| crystal | symmetry | system | method | remark | result | lab value |
|---|---|---|---|---|---|---|
| SiSn | P6_3mc | - | DFT (LDA) | - | Hill shear modulus 40.07 GPa; polycrystalline Young's modulus (Hill) 99.46 GPa; C11 122.8 GPa; C12 39.92 GPa; C13 28.84 GPa | - |
| MnCu2TeO6 | R3 | - | MS-PBEl | - | near-Fermi-level density of states (DOS, window half-width ≈ 0.2 eV) 0.630 states/eV per atom; spin polarization near E_F -50.92 %; maximum site-projected spin moment 2.670 μB | - |
| LiScZr2O6 | R3 | - | GW (G0W0@PBEsol) | - | calculated band gap E_g 6.34 eV | - |
| B2 SnTe | - | - | MS2 | - | calculated band gap E_g 0.00 eV | SnTe (rock-salt, Fm-3m): band gap = 0.3 eV (0 K, direct) |
| SnAlF5 | Immm | - | TM | doubtful: it includes the strain energy of another functional's geometry | E_f -3.01 eV/atom | - |
| MgSnSe2 | P-6m2 | - | PET-MAD-S 1.6 (machine-learned potential) | - | C11 55.27 GPa; C12 57.95 GPa; C13 21.48 GPa; C33 99.85 GPa; C44 18.95 GPa | - |
| Cs2NaGaBr6 | Fm-3m | at the lattice parameters of Cs2NaInBr6 | DFT-PBEsol | - | Poisson's ratio (Hill) 0.250; longitudinal wave velocity of the polycrystalline aggregate 2.396 km/s; aggregate shear-wave velocity V_S 1.383 km/s; Θ_D (elastic) 141.1 K | - |
| Sc8AsP3S4 | R-3m | - | DFT-HSE06 | - | atomic volume 18.3 Å³ per atom | - |
| bcc Ar | - | - | r2SCAN+D3(BJ) | - | atomic volume 38.1 Å³ per atom | - |
| Hf3TiNi6 | Amm2 | - | PET-OMat-S (machine-learned potential) | - | min. optical phonon freq. at Γ (imag. as negative) -28.55 cm-1 | - |
| K2LiScBr6 | I4/m | (001) biaxial strain, ε = -0.75% | DFT-PBEsol | - | energy difference ΔE with respect to the unstrained lattice 0.467 meV atom⁻¹; avg. in-plane stress (+ = tension) -0.262 GPa | - |
| ScPt5Sb | P4/mmm | at 4.5 GPa | r2SCAN+D3(BJ) | - | atomic volume 16.7 Å³ per atom | - |
| Magnéli phase V9O17 | - | (001) biaxial strain, ε = +1.5% | r2SCAN+SOC | doubtful: the cells may differ in a second way, such as a distortion that only some of them made, so their differences needn't come from the stated change | near-Fermi-level density of states (DOS, window half-width ≈ 0.4 eV) 0.405 states/eV per atom; maximum site-projected spin moment 1.462 μB | - |
| Sc2AlGaN4 | Pm | - | B1WC | - | calculated minimum direct band gap 3.758 eV | - |
| MoMn2Al5 | I4/mmm | -3% [100] uniaxial strain | DFT-PBEsol | - | calculated band gap E_g 0.00 eV | - |
| MgCdZn2Se2S2 | Cm | - | HISS+SOC | - | calculated minimum direct band gap 2.867 eV; harmonic average of the effective mass of holes over crystal directions 0.486 m0 | - |
| WSiO4 | Pmmm | Pmm2 order with 50% unlike pairs | DFT-r2SCAN | doubtful: a label or description may not fit the structure that was computed | ΔE vs. I41md order -0.958 meV atom⁻¹ | - |
| HfAu4Ag | C2/m | - | HISS | - | calculated band gap E_g 0.00 eV | - |
| ScZrP2 | P4/mmm | - | OFR2 | - | atomic volume 18.3 Å³ per atom | - |
| spinel ZnGa2O4 | Fd-3m | -0.8% [001] uniaxial strain | DFT-HSE06 | doubtful | harmonic average of the effective mass of holes over crystal directions 1.486 m0 | - |
| AuPd2CuSn2 | P3m1 | -0.5% [1-100] uniaxial strain | r2SCAN+D3(BJ)+SOC | - | near-Fermi-level density of states (DOS, window half-width ≈ 0.2 eV) 0.286 states/eV per atom; energy difference ΔE with respect to the unstrained lattice -0.464 meV atom⁻¹; stress along the uniaxial loading direction (positive for tension) -1.226 GPa | - |
| Mg5Cd | Amm2 | on the lattice of Mg5In | PET-OMAD-S (machine-learned potential) | - | B_0 34 GPa | - |
| Ca2SrUO6 | R-3 | - | DFT-PBEsol | without LO-TO splitting | highest phonon wavenumber at q = 0 (without LO–TO splitting) 708 cm-1 | - |
| NaAgMnTe2 | Cm | pressure: 0.5 GPa | DFT-r2SCAN | - | calculated band gap E_g 1.20 eV | - |